{"formula": "SiCl₂ on fluorinated m-HfO₂(1̄11), surface F density 18.3 × 10¹⁴ cm⁻²", "case": "adsorbed without dissociation, 0.76/nm²", "xc": "r2SCAN+rVV10", "remark": "not checked against measurements; the surface is metastable, as it has a lower form", "E_ad (negative values indicate attraction to the surface) [eV]": -0.54}
{"formula": "adsorbed ClF₃ on a bare β-Ga₂O₃ (010) surface", "case": "adsorbed without dissociation, 0.73/nm²", "xc": "r2SCAN+rVV10", "remark": "not checked against measurements; the surface is metastable, as it has a lower form; at best metastable, as a reacted form is lower in r2SCAN+rVV10", "E_ad (negative values indicate attraction to the surface) [eV]": -1.34}
{"formula": "amorphous In-Ga-Zn oxide (In:Ga:Zn = 1:1:4)", "case": "Zn atom (bonded to 4 O; 2.17 Å from the defect) at an O vacancy (charge 0; the missing O was bonded to 1 Ga and 3 Zn; nearest metals Zn at 1.5 Å, Ga at 1.6 Å, Zn at 2.2 Å, Zn at 2.6 Å and Zn at 2.8 Å)", "xc": "HSE06 on r2SCAN geometries", "remark": "such values missed their lab check; a learned potential made the glass; includes a lasting rearrangement of the glass", "QCC C_Q for Zn-67 [MHz]": -25.8}
{"formula": "aqueous cleavage of the In-O bond of In(OH)2(H2O)-OGa(OH)2(H2O) (a cluster model of an oxide of In, Ga, Zn or Sn, such as IGZO or ITO) by F⁻", "case": "3 additional explicit waters, etchant concentration 1 mol/L, via initial coordination of the entering group to the metal", "xc": "LC-ωPBE-D3(BJ)/SMD//B3LYP-D4", "remark": "this method missed its lab check; includes the metal's uptake of water; the metal may hold too few waters; forms with a further bridge, which can be much lower, were left out", "G_rel of the reactant complex (RC) at 25 °C, with the infinitely separated reactants set to zero [kJ mol⁻¹]": -18.7, "ΔG‡(TS1) vs. separated reactants (In–F formation, 25 °C) [kJ mol⁻¹]": 8.6, "ΔG(separated reactants → intermediate) at 25 °C, with the bond still intact and a new ligand other than water on the metal [kJ mol⁻¹]": -28.0, "ΔG_TS2 relative to the free reactants (In-O breaking, T = 25 °C) [kJ mol⁻¹]": 2.3, "G(product complex) − G(separated reactants) at 25 °C [kJ mol⁻¹]": -6.6}
{"formula": "polar orthorhombic (Pca21) ZrO2 with Si on 3.12% of the cation sites", "case": "stress-free, one quasi-random Zr31SiO64 cell, single domain, axis 1 the long one and 3 along the polarization as counted from fluorite", "xc": "PBEsol", "remark": "not checked against measurements", "C44 [GPa]": 71, "C55 [GPa]": 70, "C66 [GPa]": 100}
{"formula": "the reaction Ru(C2H5)Cp(CO)2* → Ru(C2H4)Cp(CO)2* + H* on Ru(0001) precovered with 1.3 (Cp) per nm²", "case": "1.59 nm² cell", "xc": "r2SCAN+rVV10//rev-vdW-DF2", "remark": "the same calculation in rev-vdW-DF2 missed its lab check on clean surfaces' barriers", "forward activation barrier from the adsorbed reactant [eV]": 0.77, "energy of the activated complex relative to the reactant in the gas phase [eV]": -2.47, "change in apparent activation energy relative to the clean surface, both measured from the gas phase [eV]": 0.13}
{"formula": "surface-bound CH₃CH₂CH₂CH on aluminum-terminated RuAl(100)", "xc": "rev-vdW-DF2", "sum of net atomic Bader charges over the adsorbate [e]": -1.41, "ΔWF on adsorption, 1.07 nm² per adsorbate [eV]": 0.35, "highest unscaled harmonic adsorbate frequency ω_max [cm⁻¹]": 3001}
{"formula": "Sn(NMe2)4 adsorbed on α-cristobalite SiO2(101) with 2.4 OSiMe3 and 2.4 OH per nm²", "case": "coverage 0.61 per nm², reacted: split into SnC4H12N2 (unbound), C2H6N (on Si) and C3H9N (with CH3 from the surface, unbound), 2 Sn-N bonds opened", "xc": "ωB97M-V//r2SCAN+rVV10", "remark": "not checked against measurements; one of several forms of this termination; other products may be lower", "reactive adsorption energy E_ads vs. gas-phase adsorbate (more negative = stronger binding) [eV]": -1.60}